DFT results

According to r2SCAN+rVV10, spinel MgSc2S4(110)/rhombohedral GeTe(11-20) has a work per unit area to separate the interface into two free surfaces of 0.565 J/m^2, a minimum atom–atom distance between film and substrate of 2.48 angstrom and an interfacial dipole shift of -0.264 eV.

According to r2SCAN+rVV10 with HSE06 band edges, Fm-3m YB12(110) on F-43m ZnS(110) (remark: this method failed a lab check: a barrier's change between two metals on one substrate) has an n-type Schottky barrier height of 0.534 eV and a p-type Schottky barrier height of 2.87 eV.